Computed values

initially bare Si(100), with buckled dimers (p(2×2)), then modified (added F: 6.8 per nm²), recoil ejection of F from the surface, kick along the outward normal to the F atom, which has 1 F-Si bond to the surface and is outermost, 1.18 nm² cell at 0 K / r2SCAN+rVV10 on r2SCAN geometries (remark: the same calculation in r2SCAN missed its lab check on differences between elements' cohesive energies) / energy cost of removing a neutral fluorine atom with all atomic positions fixed 5.76 eV